Q: What does r2SCAN give for ZrMnGe in P4/nmm?
A: The formation energy is -0.67 eV/atom.

Task: estimate the r2SCAN result for Sc5ZnIn3 in P6_3/mcm.
Answer: formation energy -0.49 eV/atom

Task: estimate the r2SCAN result for V12RhPt3 in Pmmm.
Answer: formation energy -0.46 eV/atom

Q: What does r2SCAN+U give for RbNa2CeF6 in R3?
A: The formation energy is -3.51 eV/atom.

Q: What does r2SCAN give for Pd7SnSi2 in I4/mmm?
A: The formation energy is -0.62 eV/atom.

Q: What does r2SCAN give for Cu2ZrGe in Cmcm?
A: The formation energy is -0.38 eV/atom.

Task: estimate the r2SCAN result for Au8In2Ge in Immm.
Answer: formation energy -0.04 eV/atom

Task: estimate the r2SCAN result for LaGeF7 in P2_1/c.
Answer: formation energy -3.49 eV/atom

Task: estimate the r2SCAN+U+rVV10 result for FeReBr7 in Pc.
Answer: formation energy -0.46 eV/atom

Task: estimate the r2SCAN result for Sc6Ga2C in P4/mmm.
Answer: formation energy -0.58 eV/atom

Q: What does r2SCAN give for Ta4FeCu in P4/mcc?
A: The formation energy is 0.00 eV/atom.

Q: What does r2SCAN+rVV10 give for Rb4ZnSb2 in R-3m?
A: The formation energy is -0.54 eV/atom.

Task: estimate the r2SCAN+rVV10 result for C14H18N4O4 in P2_1/c.
Answer: formation energy -0.30 eV/atom

Q: What does r2SCAN give for Ca2YAg3 in P4/mmm?
A: The formation energy is -0.29 eV/atom.

Task: estimate the r2SCAN+rVV10 result for K2SrZnBi2 in Pmc2_1.
Answer: formation energy -0.62 eV/atom

Task: estimate the r2SCAN result for La2NiRh2 in Cmce.
Answer: formation energy -0.61 eV/atom